{"formula": "Mo", "sg": "Im-3m, no. 229", "case": "interstitial H paired with Ru substituting for Mo, 108 atoms in the defect-free supercell", "xc": "DFT-r2SCAN", "remark": "not checked against measurements; only an order of magnitude, with no vibrational entropy", "log10 of the equilibrium association constant K = [XY]/([X][Y]) in dilute solution at 100 °C (pair and free-solute concentrations per host atom)": 2.1, "log10 of the equilibrium association constant K = [XY]/([X][Y]) in dilute solution at 400 °C (pair and free-solute concentrations per host atom)": 1.5}
{"formula": "Al", "sg": "Fm-3m, no. 225", "case": "defect pair of manganese and off-center fluorine, each replacing one aluminum atom,, 108 atoms in the defect-free supercell", "xc": "RPBE on rescaled r2SCAN geometries", "remark": "not checked against measurements; may include binding to the vacancy beside F; may not be converged with the k-mesh; only an order of magnitude, with no vibrational entropy", "log10 of the equilibrium association constant K = [XY]/([X][Y]) in dilute solution at 100 °C (pair and free-solute concentrations per host atom)": 1.6, "log10 of the equilibrium association constant K = [XY]/([X][Y]) in dilute solution at 400 °C (pair and free-solute concentrations per host atom)": 1.3}